Calculated properties

When C on O's site next to C on O's site in β-Ga2O3 (C2/m) (charge +1, spin 1/2, on the O site with 3 Ga at a mean 1.91 Å and the O site with 3 Ga at a mean 1.91 Å, about Ci symmetry, nucleus: O with 3 Ga at 1.83 to 1.95 Å, 2.72 Å from the atom with the most spin, mean of 2 alike) is calculated with PBEsol on HSE06 geometries, the isotropic ¹⁷O hyperfine coupling a is -6.29 MHz, the axial ¹⁷O hyperfine coupling b (A∥ = a + 2b) is -3.45 MHz, the quadrupole coupling eQVzz/h of ¹⁷O is 5.10 MHz and the net spin on the atom (in its Voronoi cell) is 0.022 electrons.
When an O atom (bonded to 4 Hf at 2.14 to 2.27 Å; 2.4 Å from the defect's centre; 5.1 Å into the monoclinic HfO2 from the interface) at an O vacancy (charge 0; 5.9 Å into the monoclinic HfO2 from the interface) in a stack of monoclinic-phase (001) HfO2 on top of a-SiO2 is calculated with r2SCAN ΔSCF on HSE06 geometries (remark: atoms' shifts narrowly missed their lab check; one small model of the interface), the core-level O 1s binding-energy shift (relative to the mean line inside the monoclinic HfO2 without the defect) is 0.37 eV.
We ran TASK on r2SCAN geometries on heavily Se-doped GaAlAs2 (P-4m2) with 1.56% substitution on the As sublattice (3.4×10²⁰ cm⁻³) (neutral dopants arranged periodically in an ordered alloy, fixed undoped r2SCAN cell, without spin-orbit interaction) (remark: the same calculation in HSE06 missed its lab check; the sampled k-points may miss some valleys) and found that its Fermi level above the valence band edge is 2.334 eV, its optical effective mass of the electrons is 0.282 m_e and its unscreened plasma energy is 1.29 eV.
We ran RPBE//rev-vdW-DF2 on surface reaction SiH3CH3* → CH3* + SiH3* over Si-terminated tetragonal WSi2(112) pre-covered by 16.9 F atoms per square nanometre (supercell area of 1.24 nm²) (remark: the layer has a lower arrangement that the search missed; the barrier may be too high, as the path starts above the reactants' lowest state; the surface itself rearranges; counts from the reactant's rearranged layer; the top may be too high, as its layer is in a higher form than the reactant's; may include a further rebuilding of the surface; only an estimate, as no saddle converged; it binds differently on the clean surface) and found that its energy of the transition state less that on the clean surface, both relative to the gas is 5.39 eV.
When an In atom (bonded to 6 O at 2.11 to 2.23 Å) in amorphous In-Ga oxide (In:Ga = 1:5) (defect-free, quenched sample 3) is calculated with r2SCAN meta-GGA (remark: such values missed their lab check, which had only other elements; a learned potential made the glass), the quadrupole coupling C_Q of ¹¹⁵In is -71 MHz and the field-gradient asymmetry η is 0.79.
We ran harmonic transition-state theory on rev-vdW-DF2 on the reaction HfCp(NH)* + H* → Hf(NH)* + CpH* on Hf/N-terminated HfN(100) (remark: this method missed its lab check on barriers; the saddle is only one stage's, and another may be higher; DFT didn't follow the whole path) and found that its log10 of the forward rate constant in s⁻¹ (200 °C, per site at unit coverages) is -8.5, its log10 of the forward rate constant in s⁻¹ (300 °C, per site at unit coverages) is -5.0, its log10 of the forward rate constant in s⁻¹ (400 °C, per site at unit coverages) is -2.4 and its log10 of the backward rate constant in s⁻¹ (300 °C, per site at unit coverages) is 10.5.
When an N dangling bond (backed by three Ga) near the interface of Al2SiO5 on GaN(0001) (1.0 Å into the GaN from interface 2, the N face, (000-1), of GaN against Al2SiO5, total charge 0, reaction: N-H → bare N + H on a nearby anion) is calculated with HISS + transition-state theory with a kT/h prefactor (remark: one path at one site in one model; not checked against measurements), the log10 of the zero-point-corrected forward rate per second (at 125 °C) is -11.1 and the log10 of the zero-point-corrected forward rate per second (at 400 °C) is -1.0.
When an In atom (bonded to 6 O; 3.63 Å from the defect) at an O vacancy holding two H (charge 0; as two H on metals; the missing O was bonded to 1 In and 2 Zn; nearest metals Zn at 2.0 Å, In at 2.0 Å, Zn at 2.3 Å, In at 3.2 Å and Ga at 3.5 Å) in amorphous 3:1:2 indium-gallium-zinc oxide is calculated with HSE06 on r2SCAN geometries (remark: such values missed their lab check, which had only other elements; a learned potential made the glass), the quadrupole coupling C_Q of ¹¹⁵In is -195 MHz.
When a metal with a share of the trapped electrons at an O vacancy (charge 0) in amorphous In-Zn oxide (In:Zn = 1:2) is calculated with r2SCAN meta-GGA (remark: such values missed their lab check, which had only other elements; a learned potential made the glass; some sites may ionize in a larger cell; some sites aren't minima in HSE06; some sites include a lasting rearrangement of the glass), the size of the quadrupole coupling C_Q of ¹¹⁵In (mean over 21 sites where that is In) is 232 MHz, the size of the quadrupole coupling C_Q of ¹¹⁵In (lowest of 21 sites where that is In) is 48 MHz, the size of the quadrupole coupling C_Q of ¹¹⁵In (highest of 21 sites where that is In) is 459 MHz, the scatter (1σ) of the size of the quadrupole coupling C_Q of ¹¹⁵In (over 21 sites where that is In) is 105 MHz, the size of the quadrupole coupling C_Q of ¹¹⁵In (mean over the 6 sites where it's bonded to 3 O) is 298 MHz and the size of the quadrupole coupling C_Q of ¹¹⁵In (mean over the 10 sites where it's bonded to 4 O) is 237 MHz.
We ran HSE06 (partly with r2SCAN force constants) + T-matrix and Boltzmann transport on carbon-site calcium (CaC) in 3C-SiC (q = +2, Ca relaxed off-site, no electron–phonon scattering, defect density 1e20 cm⁻³) (remark: the same calculation in r2SCAN missed its lab check on dopants that give free carriers; the defect's scattering is probably a little low; may not be converged in the phonon mesh; from a small supercell, whose images affect the defect strongly) and found that its lattice thermal conductivity at 200 K is 256 W/(m K), its lattice thermal conductivity at 400 K is 152 W/(m K) and its lattice thermal conductivity at 600 K is 112 W/(m K).
When the band of the skeletal bend at N bonded to two C and Hf (mixed with the skeletal bend at Hf bonded to N and six O; the lower in wavenumber of 2 such; one mode per cell) at the reacting site after the step SiMe2(NMe2)2 → SiMe2(NMe2)* + NMe2* on HfO2(-111) (monoclinic, clean surface) (1.3 nm² surface cell) is calculated with r2SCAN+rVV10 (remark: such values missed their lab check in r2SCAN+rVV10; the product may have lower forms; less sure, as it couples to atoms that were held), the harmonic wavenumber is 344 cm-1 and the harmonic wavenumber with D in place of H is 306 cm-1.
When boron-site antimony (SbB) in c-BAs (charge state +2) is calculated with HSE06 (partly with r2SCAN force constants) + T-matrix (remark: not checked against measurements; from a small supercell, whose images affect the defect strongly), the lowest resonant phonon-scattering frequency (sharp or broad, from the scattering phase shifts) is 3.1 THz.
We ran transition-state theory on r2SCAN+rVV10 with PBEsol's prefactor on Zn/W(211) (single adatom) (remark: this method missed its lab check on barriers; the program warned about an electronic state; the slab's magnetism may be an artefact) and found that its rate per path of hopping in the easiest direction (25 °C) is 3.2e+06 s⁻¹, its rate per path of hopping in the easiest direction (100 °C) is 4.8e+07 s⁻¹, its rate per path of hopping in the easiest direction (250 °C) is 1.1e+09 s⁻¹ and its rate per path of hopping in the easiest direction (400 °C) is 5.8e+09 s⁻¹.
When the aqueous cleavage of the Si-O bond of SiF3-OSi(OH)3 (a cluster model of SiO2) by HF (no further explicit waters, etchant at 1 mol/L, associative path) is calculated with ωB97M-V/C-PCM//B3LYP-D4 (remark: this method missed its lab check), the Gibbs energy of the reactant complex relative to the separated reactants (25 °C) is 10.5 kJ/mol, the Gibbs energy of the first transition state relative to the separated reactants (Si-F forms and H transfer, 25 °C) is 105.2 kJ/mol, the Gibbs energy of the intermediate relative to the separated reactants (adduct, 25 °C) is 21.2 kJ/mol and the Gibbs energy of the product complex relative to the separated reactants (25 °C) is 20.7 kJ/mol.
We ran DFT (PBEsol) on interstitial Cu in alpha-quartz GeO2 (P3121) (in the lowest form on its migration path) (remark: a rival form or path lies close; the supercell may bias an open shell's anisotropy; not checked against measurements) and found that its lowest principal value of the elastic dipole (positive if it expands the crystal) (charge +2, Fermi level at the valence band top) is -1.1 eV, its middle principal value of the elastic dipole (positive if it expands the crystal) (charge +2, Fermi level at the valence band top) is 0.4 eV and its highest principal value of the elastic dipole (positive if it expands the crystal) (charge +2, Fermi level at the valence band top) is 4.1 eV.
We ran DFT-LDA on a bilayer of H-WSTe (S-W-Te from the bottom) on H-WSTe (Te-W-S from the bottom) in AbA BaB stacking (sites labeled bottom to top, uppercase for anions and lowercase for cations) (remark: not checked against measurements) and found that its interlayer spacing between the facing atomic planes is 2.932 Å, its interlayer shear mode of rigid layers is 14.0 cm-1 and its interlayer breathing mode of rigid layers is 28.3 cm-1.
We ran r2SCAN+rVV10 on an originally pristine β-phase Si3N4(10-10) surface that has adsorbed 2.3 HBr per square nanometer (1.32 nm² supercell) (remark: a rebuilt layer, which a real surface needn't reach) and found that its mean Bader charge before the modification (surface N bonded to 1 H of the added atoms) is -2.28 e, its mean Bader charge after the modification (surface N bonded to 1 H of the added atoms) is -2.03 e, its mean length of the intact back bonds to Si before the modification (surface N bonded to 1 H of the added atoms) is 1.614 Å and its mean length of the intact back bonds to Si after the modification (surface N bonded to 1 H of the added atoms) is 1.692 Å.
When a Ga atom (bonded to 1 O at 1.86 Å, 1 Cl at 2.22 Å and 2 As at 2.41 to 2.42 Å; bonded to the added Cl; 0.8 Å into the GaAs from the interface) at a Ga dangling bond (backed by two As and one O) with added Cl (charge 0; 0.2 Å into the GaAs from the interface) in a stack of Al2O3-covered, gallium-terminated GaAs(001) is calculated with HSE06 ΔSCF (remark: atoms' shifts narrowly missed their lab check; one small model of the interface), the core-level Ga 2p binding-energy shift (relative to the mean line inside the GaAs without the defect) is 0.51 eV.
We ran rev-vdW-DF2//r2SCAN+rVV10 on the etch step (*O)SiF3 + HF(g) + HF(g) → *OH + HF(g) + SiF4(g) (HF breaking the last Si-O back bond, with a second HF as the proton's relay; once the site has reacted with 2 HF) on α-quartz SiO2(10-10) with a vicinal silanol density of 7.6 nm⁻² (cell area 1.31 nm²) (remark: r2SCAN+rVV10 missed its lab check on barriers; a higher saddle may lie on the way; the saddle covers only a later part of the step; the saddle covers only part of the step) and found that its reverse barrier (from the adsorbed products) is 1.28 eV.
We ran r2SCAN+rVV10 with HSE06 band edges on a hydrogen interstitial defect (H_i) in hexagonal MoTe2 and found that its zero phonon line (hole capture at charge 0) is 0.99 eV, its relaxation energy (hole capture at charge 0) is 0.31 eV, its mean phonon energy (hole capture at charge 0) is 20 meV, its lower bound on the Huang Rhys factor (hole capture at charge 0) is 15.8, its classical barrier to nonradiative capture (hole capture at charge 0) is 0.37 eV and its emission width at 300 K (hole capture at charge 0) is 0.30 eV.
We ran binary-encounter-Bethe (BEB) theory on G0W0 levels//ωB97X-D3(BJ) on gaseous Ti(CH2tBu)Cl3 (name: trichloro(neopentyl)titanium) (remark: not checked against measurements) and found that its electron-impact ionization rate coefficient (Maxwellian electrons, kT = 2 eV) is 4.6e-16 m³/s, its electron-impact ionization rate coefficient (Maxwellian electrons, kT = 3 eV) is 4.6e-15 m³/s, its electron-impact ionization rate coefficient (Maxwellian electrons, kT = 5 eV) is 3.4e-14 m³/s and its electron-impact ionization rate coefficient (Maxwellian electrons, kT = 10 eV) is 1.9e-13 m³/s.
We ran r2SCAN meta-GGA on Br migration by the interstitial mechanism in rutile SnO2 (P42/mnm) (path: the lowest for long-range travel along one line, charge +1) (remark: a rival form or path lies close; not checked against measurements) and found that its migration barrier at a hydrostatic volume change of -1.5% is 0.400 eV, its migration barrier at a hydrostatic volume change of +1.5% is 0.431 eV, its migration barrier at +2% biaxial strain in the (001) plane is 0.211 eV, its migration barrier at -1% strain under uniaxial stress along [100] in the most favourable orientation is 0.436 eV and its migration barrier at +1% strain under uniaxial stress along [100] in the most favourable orientation is 0.399 eV.
We ran RPBE on rescaled r2SCAN geometries on a free-standing wire, 0.87 nm across and running along [2-1-10], of Ti (P63/mmc, no. 194) (10 atoms per period) (remark: functionals differ widely on its moments) and found that its density of states at the Fermi level is 1.34 states/(eV atom).
When aluminum-site palladium (PdAl) in ordered Sc0.125Al0.875N (Cm, no. 8) (alloy with ordered site occupancy, 2a crystallographic site with 4 adjacent nitrogen atoms, 1.91 Å away on average) is calculated with r2SCAN meta-GGA (remark: this charge state isn't settled), the distance from the Pd atom to its nearest neighbour, N (charge +1) is 2.02 Å, the displacement of the Pd atom from the lattice site (charge +1) is 0.35 Å, the distance from the Pd atom to its nearest neighbour, N (charge 0) is 2.11 Å and the displacement of the Pd atom from the lattice site (charge 0) is 0.32 Å.